First-principles data

Calculations on the gas-phase reaction Al(OtBu)3 + H2O → Al(OH)(OtBu)2 + tBuOH with transition-state theory on PBE0-D3(BJ) (remark: not checked against measurements; the saddle lies below the separated products; the reactants first form a complex; the barrier from the reactants' complex may be much higher; at the collision or kT/h limit) yield a log10 of the rate per molecule in s⁻¹ at a co-reactant partial pressure of 100 Pa and 400 °C of 6.9.
Calculations on the gas-phase dissociation InCpMe2 → InMe2 + Cp with ωB97M-V//ωB97X-D3(BJ) (remark: not checked against measurements) yield a bond dissociation energy at 0 K of 2.58 eV.
With HSE06, we obtain for vacancy-mediated Si diffusion on the Al sublattice in AlN (path: the lowest for long-range travel within one plane, charge -2) (remark: not checked against measurements) a migration barrier of 3.39 eV.
With optB88-vdW//rev-vdW-DF2, we obtain for the reaction Ni(dmap)2* → Ni(dmap)* + dmap* on Al/Ni-terminated NiAl(110) (dmap: 1-dimethylamino-2-propoxide) (remark: the same calculation in rev-vdW-DF2 missed its lab check; the barrier may be far too high, as the path may not begin at the reactant's lowest pose; DFT didn't follow the whole path) an activation energy from the adsorbed reactant of 0.79 eV and an apparent activation barrier, referenced to the gas-phase reactant of -1.55 eV.
Calculations on Sn-doped rutile TiO$_{2}$ (1 Sn replacing Ti in 8 formula units) ((110) film at +2% biaxial strain, space group Cm, the ideal rutile cell's axes a ≤ b) with r2SCAN+rVV10 (remark: this method missed its lab check; the cell is polar, so this may be a frozen ferroelectric's response; r2SCAN+rVV10 missed a lab check of how strain shifts anatase's soft mode; undoped rutile TiO2 comes out much too soft) yield a frequency of the soft mode polarized along a of 36 cm^-1, a wavenumber of the soft transverse optical phonon polarised along b of 36 cm^-1, a soft phonon frequency for polarization along c of 36 cm^-1, a fraction of the a-axis ionic permittivity due to the soft mode of 0.61, a soft-mode fraction of the ionic dielectric constant along b of 0.61 and a soft-mode fraction of the ionic dielectric constant along c of 0.52.
Calculations on gaseous GeCl2(NH2)2 (name: diaminodichlorogermane) with PBE0-D3(BJ)//ωB97X-D3(BJ) (remark: not checked against measurements) yield a vertical IE of 10.10 eV, an adiabatic ionization energy (AIE) of 9.25 eV, an EA_adiab of 0.96 eV and a vertical electron detachment energy of the anion of 2.75 eV.
Calculations on an In atom (with a share of the trapped electrons; neighbours O at 2.09, 2.19, 2.26 and 2.32 Å; nearest metal Ga at 2.65 Å; 1.73 Å from the defect) at an O vacancy (charge 0; the missing O was bonded to 1 In and 2 Ga; nearest metals Ga at 1.5 Å, In at 1.7 Å, Ga at 2.9 Å, In at 3.0 Å and Zn at 3.2 Å) in amorphous phase of In-Ga-Zn-O with 4:2:3 cation stoichiometry with r2SCAN ΔSCF (remark: not checked against measurements; a learned potential made the glass) yield an In 3d BE shift vs. mean In BE of the defect-free film of -0.39 eV.
Calculations on gaseous WOS⁻ (quartet, anion of: oxosulfidotungsten) with r2SCAN-D4//ωB97X-D3(BJ) (remark: the doublet is spin-contaminated, so the true gap may differ much) yield a change in electronic energy from quartet to doublet of 0.07 eV.